First-principles data

aqueous cleavage of the Si-Si bond of SiH2(OH)-SiH2PH2 (a cluster model of phosphorus-doped silicon) by HF2⁻, 3 further explicit waters, etchant at 1 mol/L, an alternative to the lowest path found, associative path by ωB97M-V/C-PCM//B3LYP-D4 (remark: this method missed its lab check) => maximum Gibbs energy rise from the reactants or any minimum to a later transition state at 25 °C 60.5 kJ/mol
adsorbate-free Ir (111) facet, C atom (in C10H8Ru; bonded to H, 2 C and Ru; C-C 1.42 to 1.45 Å, C-Ru 2.21 Å; one of 4 alike) of reacted RuCp2 (split into C10H8Ru (on Ir) and 2 × H (on Ir)), coverage 0.98 per nm² by RPBE ΔSCF on r²SCAN+rVV10 geometries (remark: its lab check passed, but had no case like this; other products may be lower) => EB(C 1s) (EF = 0, calibrated to one experimental line) 284.40 eV
TiN(111) with a mixed O/OH termination (O:OH = 2:1) filling all sites of the next N layer, F atom (bonded to Ti of the surface) of adsorbed atomic F, coverage 1.08 per nm² by RPBE ΔSCF on r²SCAN+rVV10 geometries (remark: not checked against measurements; an idealized termination; a bond of the surface opens; the hole is probably overscreened in this small cell) => F 1s XPS chemical shift referenced to F bonded to H in the free HF molecule after addition of the adsorbate-free surface's work function -5.75 eV
Cu2 Sn2 Y1 (P4/nmm), r2SCAN structure by LAK + Boltzmann transport with a constant mean free path (remark: not checked against measurements) => orbital magnetoresistance with the field perpendicular to the current (three-axis average, field × mean free path = 100 T nm) 4.1 %, orbital magnetoresistance with the field perpendicular to the current (three-axis average, field × mean free path = 1000 T nm) 70 %, longitudinal orbital MR (three-axis average, field × mean free path = 100 T nm) 2.6 %, longitudinal orbital MR (three-axis average, field × mean free path = 1000 T nm) 34 %
otherwise H-passivated Si(001)-2×1 surface, reaction SnH4(g) → SnH3* + H* (dissociative adsorption) at the two atoms of one dimer (bare Si and bare Si), 2.36 nm² cell by HSE06-D3(BJ)//r²SCAN+rVV10 with a CCSD(T) cluster correction (remark: r2SCAN+rVV10 missed its lab check on barriers; a lower path may exist) => forward reaction barrier from the adsorbed state 0.02 eV, TS energy vs. separated reactants -0.50 eV, reverse activation barrier Ea(rev) 2.26 eV
wolfram (Im-3m), substitutional Ti dopant (Ti(W)) by LAK + defect scattering theory (remark: spin-orbit coupling would change it) => specific residual resistivity (dilute limit) 2.04 μΩ cm per at.%
non-crystalline InGaZnO4, O atom (neighbours Ga at 1.88 Å (which has 4 O), Zn at 1.96 Å (4 O), In at 2.11 Å (5 O), In at 2.19 Å (5 O); 3.05 Å from the defect) at an O vacancy holding one H (charge +1; as H on metal; the missing O was bonded to 1 In, 1 Ga and 1 Zn; nearest metals Zn at 1.9 Å, Ga at 2.0 Å, In at 2.2 Å, Ga at 2.6 Å and Ga at 2.9 Å) by r²SCAN ΔSCF (remark: not checked against measurements; a learned potential made the glass; without the cell's charged background, about 0.2 eV higher per unit of positive charge) => EB(O 1s) − ⟨EB(O 1s, defect-free film)⟩ 0.01 eV
amorphous indium gallium zinc oxide with an atomic ratio of In:Ga:Zn = 2:2:1, In atom (with a share of the trapped electrons; neighbours O at 2.15, 2.17, 2.20 and 2.34 Å; nearest metal In at 2.85 Å; 2.62 Å from the defect) at interstitial H (charge -1; as a hydroxyl; nearest metals Ga at 2.4 Å, In at 2.6 Å, In at 2.6 Å, In at 2.6 Å and In at 2.9 Å) by r²SCAN (remark: such values missed their lab check, which had only other elements; a learned potential made the glass; it may ionize in a larger cell; metals trap two of the electrons, and in HSE06 such forms are almost never as stable as charge +1) => nuclear quadrupole interaction constant C_Q(¹¹⁵In) 137 MHz, η (EFG) 0.34
reaction RuF5* + H* → RuF4* + HF* on the Ru(0001) surface by harmonic transition-state theory on RPBE//rev-vdW-DF2 (remark: probably too high; only an estimate, as no saddle converged) => log10(kf/s⁻¹) at 200 °C, per site at unit coverages -2.5, log10(kf/s⁻¹) at 300 °C, per site at unit coverages 0.3, log10(kf/s⁻¹) at 400 °C, per site at unit coverages 2.3, log10 of the reverse rate constant in s⁻¹ at 300 °C, per site at unit coverages 1.5
one Ti atom on free-standing monolayer 1H-MoS2 with three empty S columns about one ring by RPBE on r²SCAN+rVV10 geometries (remark: not checked against measurements; assumes that the spin changes freely; leaving the opening costs more) => ΔE‡ for passage through the sheet, relative to the landing site 2.03 eV
wurtzite-type Al0.75Y0.25N(0001) capacitor with Nb-terminated NbN(111) electrodes at zero bias, 8 cation planes thick, ordered alloy with zigzag chains of the rarer cation, rock-salt NbN strained to fit the film, abrupt single-domain model by RPBE on r²SCAN+rVV10 geometries (remark: the same calculation in r2SCAN+rVV10 missed its lab check; the electrode is strained by up to 7.4%; an electrode reconstructed; includes any change in the interface's bonding) => change in electron Schottky barrier height on polarization reversal (P away from minus toward the electrode) -0.29 eV
the third transition state in the aqueous oxidation of the Ga-As bond of Ga(OH)2(H2O)-AsH2 (a cluster model of GaAs) by H2O2 with H3O⁺, 3 further explicit waters, etchant at 1 mol/L, its parts already together, multistep oxidation; at this point: Ga-As breaks by B3LYP-D4/C-PCM => internuclear distance of the scissile Ga–As bond to the leaving group 2.911 angstrom, modulus of the imaginary frequency ωi 60 cm^-1
freestanding (011)-oriented monoclinic ZrO2 (P21/c) thin film with a thickness of 4 cation layers, bare by one-shot HSE06 on r²SCAN+rVV10 orbitals and geometries (remark: not checked against measurements) => specific surface energy (mean of both faces) 1.42 J m-2, energy above the bulk monoclinic (P21/c) polymorph 840.3 meV per cation
one K atom on free-standing monolayer 1T-SnS2 with two S vacancies, one in each face and as close as they can be by RPBE on r²SCAN+rVV10 geometries (remark: the same calculation in r2SCAN+rVV10 missed its lab check) => binding strength at the deepest site, measured from the isolated atom (positive if bound) 2.24 eV, most favorable site energy, adatom on the perfect sheet as reference 0.02 eV
the aqueous cleavage of the Si-O bond of SiF3-OSi(OH)2F (a cluster model of SiO2) by HF with H3O⁺, 3 further explicit waters, etchant at 1 mol/L, its parts already together, associative path by r²SCAN-D4/SMD//B3LYP-D4 (remark: this method missed its lab check; in ωB97M-V/SMD it lies below a neighboring minimum, so is no barrier from that side) => ΔG(separated reactants → H-transfer TS3) at 25 °C 16.2 kJ/mol, Gibbs free energy of the fourth transition state (Si-O bond cleavage) relative to the separated reactants at 25 °C 33.7 kJ/mol
disilicon dinitride oxide (Cmc21), O-vacancy pair (O(N)–v(N)), charge -1, spin 1/2, about C1 symmetry, nucleus: N with 3 Si at 1.69 to 1.88 Å, 1.88 Å from the atom with the most spin by HSE => integrated p spin density inside the atomic PAW sphere 0.035 electrons
WS⁻ formation by electron attachment to gas-phase WS2 with loss of a neutral sulfur atom by ωB97M-V//ωB97X-D3(BJ) (remark: not checked against measurements; a ground state's spin is unsure) => thermodynamic threshold energy at 0 K 3.40 eV
adsorbate-free Cu (111) facet, Cl atom (bonded to 3 Cu of the surface; one of 2 alike) of reacted GeCl2 (split into Ge (on Cu) and 2 × Cl (on Cu)), coverage 1.14 per nm² by r²SCAN ΔSCF on r²SCAN+rVV10 geometries (remark: not checked against measurements; other products may be lower) => Cl 2p3/2 XPS chemical shift referenced to Cl bonded to Ge in the free GeCl2 molecule after addition of the adsorbate-free surface's work function -2.52 eV, initial-state contribution to the chlorine 2p3/2 chemical shift from chlorine bonded to germanium in GeCl2 vapour, corrected by adding the adsorbate-free substrate's work function 0.35 eV, Cl 2p3/2 core-level shift minus its initial-state part, both relative to Cl bonded to Ge in gas-phase GeCl2 and with the adsorbate-free surface work function added -2.87 eV
amorphous GaZnO_x (Ga/Zn = 2/1), O atom (bonded to 3 Ga; 3.82 Å from the defect) at an O vacancy (charge +2; the missing O was bonded to 3 Ga; nearest metals Ga at 2.0 Å, Ga at 2.2 Å, Ga at 2.4 Å, Zn at 3.1 Å and Ga at 3.1 Å) by r²SCAN (remark: not checked against measurements; a learned potential made the glass; without the cell's charged background, about 0.2 eV higher per unit of positive charge; with the core hole its sign may differ) => ΔEB(O 1s, initial state) with respect to the pristine-film O average 1.11 eV, O 1s binding energy shift in the initial-state approximation, relative to the same atom without the defect 0.70 eV
heavily doped InGaZnO4 (R3m) in which 3.1×10²¹ cerium atoms per cm³ replace 25% of the indium atoms, crystal with Ga and Zn in separate layers, periodic array of neutral dopants, at the undoped r2SCAN lattice, no spin-orbit coupling by TASK on r²SCAN geometries (remark: not checked against measurements; dopant states pin the Fermi level, so the carrier count is an estimate) => mean energy of the second-lowest majority-spin Ce f level in the conduction band (above the valence band edge) 4.62 eV, bottom of the second-lowest majority-spin Ce f level in the conduction band (above the valence band edge) 4.55 eV, top of the second-lowest majority-spin Ce f level in the conduction band (above the valence band edge) 4.64 eV, filling of the second-lowest majority-spin Ce f level in the conduction band 0.0 %, share on Ce of the second-lowest majority-spin Ce f level in the conduction band 92 %
amorphous indium gallium zinc oxide with an atomic ratio of In:Ga:Zn = 4:1:1, In atom (bonded to 6 O; 3.02 Å from the defect) at interstitial H (charge -1; as H on metal; nearest metals Zn at 1.7 Å, In at 2.3 Å, In at 2.4 Å, In at 2.5 Å and In at 3.0 Å) by LAK on r²SCAN geometries (remark: such values missed their lab check, which had only other elements; a learned potential made the glass; usually not the lowest form at this charge; includes a lasting rearrangement of the glass; the sign means little, as η is near 1) => nuclear quadrupole interaction constant C_Q(¹¹⁵In) -115 MHz
gas-phase dissociative ionization e⁻ + ZnMe2(NCMe) → ZnMe2⁺ + MeCN + 2 e⁻, NCMe: acetonitrile by B2GP-PLYP-D3(BJ)//ωB97X-D3(BJ) (remark: not checked against measurements) => thermodynamic threshold energy at 0 K 9.08 eV
a vacancy of S in free-standing monolayer WS2 (2H) under 2% biaxial tension by r²SCAN+rVV10 (remark: such values missed their lab check) => ε(0/-) − Ev 1.52 eV, Ec − ε(0/-) -0.05 eV, (0/-1) transition level referenced to vacuum -4.30 eV
rupture of the Si–N linkage upon HF2⁻ attack on Si(OH)3–NHSiF3 (a molecular model of silicon nitride) in aqueous media, 3 further explicit waters, etchant at 1 mol/L, associative path by r²SCAN-D4/SMD//B3LYP-D4 (remark: this method missed its lab check; the change with temperature is unreliable; a lower path may exist; ωB97M-V's Si-N barriers are far below those from measured etch rates) => log10(k_Eyring/s⁻¹) per bond at 80 °C with 1 mol/L etchant 1.2
bare anatase TiO2 (101) slab, reaction Ti* + 4 HCOOH(g) → Ti vacancy holding 4 H + Ti(HCOO)4(g) at a top Ti atom (originally bonded to 5 O), 1.55 nm² cell by HSE06-D3(BJ)//r²SCAN+rVV10 (remark: r2SCAN+rVV10 missed its lab check on which materials etch; the last uptake includes an O atom's return to its site) => overall reaction energy per atom removed 0.00 eV
the second transition state in the aqueous cleavage of the Si-N bond of Si(OH)3-N(SiH3)2 (a cluster model of silicon nitride) by water (helped by NH4⁺), 3 further explicit waters, etchant at 1 mol/L, associative path; at this point: Si-N breaks and 2 H transfers by B3LYP-D4/C-PCM => internuclear distance of the scissile Si–N bond to the leaving group 2.036 angstrom, modulus of the imaginary frequency ωi 777 cm^-1
C2H2 adsorbed on the (110) facet of tetragonal-phase MoSi2 terminated by molybdenum and silicon by detailed balance with unit sticking on rev-vdW-DF2 (remark: this method missed its lab check on binding energies) => lg(k_des/s⁻¹) at T = 200 °C -15.1, lg(k_des/s⁻¹) at T = 300 °C -9.5, lg(k_des/s⁻¹) at T = 400 °C -5.5
gas-phase electron-impact dissociative ionization e + Mn(CO)4 → Mn(CO)3⁺ + CO + 2e by ωB97M-V//ωB97X-D3(BJ) (remark: not checked against measurements; far from the other functionals; a ground state's spin is unsure) => thermodynamic threshold energy at 0 K 7.28 eV
β-Si3N4 (0001) surface with NH2 and NH densities of 6.0 and 6.0 nm⁻², respectively, reaction N-H* + HfCp(NMe2)3 → N-Hf(C5H5)(NMe2)2* + HNMe2 (first ligand exchange), 1.50 nm² cell by rev-vdW-DF2//r²SCAN+rVV10 (remark: not checked against measurements) => adsorption energy before reaction, E(adsorbed) − E(separated) -0.74 eV, E(separated products) − E(separated reactants) -0.29 eV, energy change from the separated reactants to the separated products, at the energetically preferred site found -0.33 eV, ΔE_rxn from the separated reactants to the adsorbed products, prior to desorption 0.27 eV
gas-phase reaction Hf(N(CH3)2)3Cp + Si(OH)(NH2)3 → Hf(OSi(NH2)3)(N(CH3)2)3 + CpH, second reactant: a molecular model of a silanol on nitride; surface modeled: silicon nitride by transition-state theory with Eckart tunneling on PBE0-D3(BJ)//ωB97X-D3(BJ) (remark: not checked against measurements; another of the model's groups binds in the highest saddle, which may lie too low) => log10 k_HPL at 100 °C (k in cm³/molecule/s) -19.1, log10 k_HPL at 200 °C (k in cm³/molecule/s) -18.8, log10 k_HPL at 300 °C (k in cm³/molecule/s) -18.5, log10 k_HPL at 400 °C (k in cm³/molecule/s) -18.3
AlN(10-10) surface with one NH2 bonded to each topmost Al atom and one H to each topmost N atom, reaction N-AlEt2* + H → N-AlEt(CH2CH2)* + H2 (hydrogen abstraction by a radical; following N-H* + AlEt3 → N-AlEt2* + C2H6; the grafted Al is bonded to one N and one NH2 of the surface), 0.93 nm² cell by r²SCAN+rVV10 => H-H distance at the transition state (a bond that the reaction forms) 1.04 Å, TS bond length of the scissile C-H bond 1.25 angstrom, lower bound on the imaginary frequency of the transition state 866 cm^-1
amorphous InGaO_x (In/Ga = 1/1), In atom (neighbours O at 2.03, 2.07, 2.08 and 2.12 Å; nearest metal In at 3.25 Å; 2.13 Å from the defect) at an O vacancy (charge +1; the missing O was bonded to 3 In and 1 Ga; nearest metals In at 1.9 Å, In at 2.1 Å, Ga at 2.4 Å, In at 2.6 Å and In at 3.8 Å) by HSE06 on r²SCAN geometries (remark: a learned potential made the glass; this form is never the stable one in HSE06) => l = 0 component of the spin population in the atom's PAW augmentation sphere 0.013 electrons, p component of the local spin magnetization in the PAW sphere 0.013 electrons, local d spin magnetization in the PAW sphere 0.010 electrons